At the vdW-DF3-opt2 level, the (110) surface plane of tetragonal Hf₂ZrC₃ in #139 (slab thickness = 9.3 Å) (remark: doubtful: it includes the strain energy of another functional's geometry) shows a surface energy σ of 2.07 J/m². According to r2SCAN+rVV10, orthorhombic RbSr₂TaO₅ in #71 (remark: doubtful) has a hole effective mass (harmonic mean over directions) of 2.703 m0. According to hybrid DFT (HSE06), a neutral In vacancy (site 1 of 2) in CaIn2SnO6 in R3 (30-atom cell) has a total magnetic moment per cell of 3 μ_B. According to vdW-DF3-opt2, orthorhombic TaNi₂Cu in #59 has an electronic density of states near the Fermi level (within about 0.4 eV) of 0.576 states/eV per atom. At the PET-OMat-S (machine-learned potential) level, monoclinic Au₅Cu₄Ga₂ in #12 shows a volume per atom of 15.5 Å³/atom. According to hybrid DFT (HSE06), a neutral O monovacancy (V_O) (site 1 of 5) in triclinic Li₂UMo₂O₁₀ in #2 (supercell size: 30 atoms) has a calculated largest eigenvalue gap in the neighborhood of the Fermi level of 2.481 eV and a calculated HOMO-LUMO energy gap ΔE_HL of 2.206 eV. At the r2SCAN+D3(BJ) level, monoclinic Hf₃VS₄Se₄ in #6 (remark: doubtful: the cells may be in different spin or electronic states, so their differences needn't come from the stated change) shows a maximum local spin moment of 1.412 μ_B. According to DFT-PBEsol, neutral H in an interstitial position (Hᵢ) in tetragonal MnGa₄Al in #140 (24-site supercell, all Δμ = 0 relative to the elemental phases) has a defect formation enthalpy ΔH_f of 0.19 eV. According to vdW-DF3-opt1, TiAl3 in I4/mmm has an electronic density of states near the Fermi level (within about 0.4 eV) of 0.388 states/eV per atom. At the DFT (LDA) level, a Ga atom occupying an Al lattice site (Ga_Al) (site 5 of 5) in monoclinic ordered AlP₀.₈Sb₀.₂ in #8 (substituted fraction x = 1/25) (remark: doubtful: it includes the strain energy of another functional's geometry) shows a substitutional energy of 0.20 eV. At the HISS level, the (010) surface plane of orthorhombic InAl₂AsSb₂ in #44 (slab thickness = 19.4 Å) shows a calculated minimum direct energy gap of 1.957 eV. According to hybrid DFT (HSE06), a neutral Zn vacancy in Y3PdZn3Si2 in P31m (27-atom cell, from the pure elements) (remark: doubtful: it includes the strain energy of another functional's geometry) has a defect formation enthalpy ΔH_f of 1.74 eV.